Crystal; System; Functional; Remark; Result
α-cristobalite SiO2(101) with 4.9 single silanols per nm²; "band of the torsion of NH2 bonded to Hf (mixed with the bend of OH bonded to Hf and Si; one mode per cell) at the reacting site after the step O-HfBr3* + NH3 → O-HfBr2(NH2)* + HBr (earlier: HfBr4 binds at O-H and loses Br as HBr), 1.6 nm² cell"; HSE06-D3(BJ); "not checked against measurements; the product may have lower forms; less sure, as it couples to atoms that were held"; IR intensity per cell from the dynamic dipole normal to the surface 0.5 km/mol
chlorinated m-HfO2(-111) with 9.2 Cl/nm²; reaction Hf(CF3COO)3* + Cl* → Hf vacancy + HfCl(CF3COO)3(g) at a top Hf atom (originally bonded to 4 O and 3 Cl), 1.31 nm² cell; ωB97M-V//r2SCAN+rVV10; "not checked against measurements; includes the strain of a crowded layer; may include a rearrangement of the surface"; desorption energy of the volatile etch product 3.57 eV
hydroxylated (0001) surface of α-Al2O3 at a bridging OH coverage of 15.3 nm⁻²; band of the O-H stretch of OH bonded to two Al (one mode per cell) at the reacting site after the step O-H* + O-Hf(OH)3* → (O)2Hf(OH)2* + H2O (earlier: HfCl4 binds at O-H and loses Cl as HCl, then H2O replaces the grafted group's Cl with OH, releasing HCl (three times)), 1.4 nm² cell; rev-vdW-DF2; "such values missed their lab check in r2SCAN+rVV10; the product may have lower forms"; harmonic frequency ω 3663 cm-1
OH-terminated amorphous InGaZnO4 (6.9 OH nm⁻²); band of the Ga-O stretch of OH bonded to Ga (one mode per cell) at the reacting site after the step O-SiH3* + H2O → O-SiH2(OH)* + H2 (earlier: SiH3(NiPr2) binds at O-H and loses NiPr2 as HNiPr2), 1.2 nm² cell; r2SCAN+rVV10; "one small patch, and a learned potential made the glass; the product may have lower forms"; "bond length averaged over the stretching bonds 1.833 angstrom; Cartesian interatomic force constant along the bond 15.6 eV/Å²"